Simulation summary

| compound | symmetry | system | method | remark | result |
|---|---|---|---|---|---|
| sinoite (disilicon dinitride oxide) | - | Fe_{Si} defect, net spin 4 μB at charge 0 and 5 μB at charge -1 | DD-r²SCAN | - | transition level above valence band (0/-1) 1.74 eV; transition level below conduction band (0/-1) 6.31 eV |
| an extra Ir atom in amorphous Zn2SiO4 | - | mean over cells' lowest sites | DD-PBE0 on r²SCAN geometries | not checked against measurements; a learned potential made the glass | transition level above valence band (+3/+2) 2.58 eV; transition level above valence band (+2/+1) 3.22 eV; transition level above valence band (+1/-1) 4.37 eV |
| monoclinic ZrO2 | P21/c | interstitial C, net spin 0 μB at charge +4 and 1 μB at charge +3, in a metastable form at charge +3 | HSE | one charge is never the lowest (negative U) | transition level above valence band (+4/+3) 3.19 eV; transition level below conduction band (+4/+3) 2.10 eV |
| ordered Hf0.5Zr0.5O2 | P21 | Bi_{Hf} defect, an ordered alloy | DD-RSH-CAM | spin-orbit coupling matters here, and is left out; this method missed its lab check | transition level above valence band (+1/-1) 2.66 eV; transition level below conduction band (+1/-1) 4.06 eV |
| aluminum nitride | - | V_{N}–Y_{Al}, in its lowest form at each charge | DD-r²SCAN | the spin is unsure; not checked against measurements | transition level above valence band (0/-1) 4.89 eV; pressure coefficient of the transition level's height above the valence band (0/-1) 11 meV/GPa; pressure coefficient of the transition level's depth below the conduction band (0/-1) 33 meV/GPa |
| cubic scandium(III) oxide | - | Ti_{i} defect | r²SCAN with HSE06 band edges | a lower state may be missing; less sure for a partly filled d or f shell; an unsure finite-size correction; the host's gap may be too narrow | transition level above valence band (+4/+3) 2.54 eV; transition level below conduction band (+4/+3) 3.15 eV; transition level above valence band (+3/+2) 3.09 eV; transition level below conduction band (+3/+2) 2.61 eV |
| rhombohedral yttrium oxyfluoride | R-3m | Br_{O} defect | HSE | the carriers may be the host's own; the host's gap may be too narrow; this method missed its lab check | transition level above valence band (+1/0) 5.57 eV; transition level below conduction band (+1/0) 1.07 eV |
| indium(III) phosphide | - | Pt_{In} defect, in its lowest form at each charge | r²SCAN | the spin is unsure | transition level above valence band (0/-1) 0.69 eV; pressure coefficient of the transition level's height above the valence band (0/-1) -4 meV/GPa; pressure coefficient of the transition level's depth below the conduction band (0/-1) 89 meV/GPa |
| additional cobalt atom in the amorphous La2O3 matrix | - | mean over cells' lowest sites | r²SCAN+rVV10 on r²SCAN geometries | not checked against measurements; a learned potential made the glass; charge or spin leaves the guest in some cells | transition level above valence band (+1/0) 3.02 eV |
| IGZO | P2/m | V_{Ga}–W_{In}, with its cations ordered, on the In site with 6 O neighbours at a mean 2.19 Å, net spin 2 μB at charge +2 and 1 μB at charge +1 | HSE | - | transition level above valence band (+2/+1) 0.69 eV; transition level below conduction band (+2/+1) 2.33 eV |
| β-silicon nitride | - | Ti_{Si}–Mg_{Si}, net spin 1 μB at charge -1 and 0 μB at charge -2 | HSE | - | transition level above valence band (-1/-2) 1.32 eV; transition level below conduction band (-1/-2) 4.45 eV |
| B1 lead sulphide | - | Nb_{Pb} defect | HSE | spin-orbit coupling matters here, and is left out; less sure for a partly filled d or f shell; this method missed its lab check | transition level above valence band (+3/+2) 0.55 eV; transition level below conduction band (+3/+2) 0.26 eV |
| beta-Ga2O3 | C2/m | Hf on Ga's site next to Li on Ga's site, in its lowest form at each charge | DD-r²SCAN | not checked against measurements | transition level above valence band (0/-1) 1.95 eV; pressure coefficient of the transition level's height above the valence band (0/-1) -2 meV/GPa; pressure coefficient of the transition level's depth below the conduction band (0/-1) 47 meV/GPa |
| ferroelectric LiNbO3 | R3c | B on Nb's site | r²SCAN with HSE06 band edges | the host's gap is unsure; the carriers probably lie mostly on the host's atoms | transition level above valence band (+3/-2) 1.91 eV; transition level below conduction band (+3/-2) 3.12 eV |
| monoclinic hafnium dioxide | P21/c | Lu_{Hf}–F_{O}, in its lowest form at each charge | HSE | not checked against measurements | transition level above valence band (0/-1) 5.65 eV; pressure coefficient of the transition level's height above the valence band (0/-1) 14 meV/GPa; pressure coefficient of the transition level's depth below the conduction band (0/-1) -14 meV/GPa |
| sphalerite (zinc(II) sulfide) | - | Ge_{S} defect | r²SCAN with HSE06 band edges + a polaron self-interaction correction | may be too deep; the host's gap may be too narrow | transition level above valence band (-1/-2) 2.73 eV; transition level below conduction band (-1/-2) 0.64 eV |